Calculated properties

| crystal | space group | system | theory | remark | result |
|---|---|---|---|---|---|
| Ca2Pd6Sn | P-3m1 | (0001) surface, 11.9 Å film | DFT (r2SCAN) | - | WF 4.51 eV |
| Au3Ag7In2 | P3m1 | substitutional Pb on the Ag site (Pb_Ag) (site 1 of 7), 1 out of 28 | r2SCAN+SOC | doubtful: the cells may differ in a second way, such as a distortion that only some of them made, so their differences needn't come from the stated change | density of states N(E) averaged over approximately EF ± 0.4 eV 0.313 states/eV per atom |
| BaSiF6 | Fm-3m | (110) surface, 15.1 Å film | rev-vdW-DF2 | - | surface energy γ 0.55 J/m2 |
| Ba3Fe3Si2NbO14 | P321 | substitutional B on the Si site (B_Si), 1 out of 4 | DFT (r2SCAN) | not the ground state | net magnetic moment of the simulation cell (spin only) 29 μ_B; largest local magnetic moment (spin contribution) 3.858 μ_B |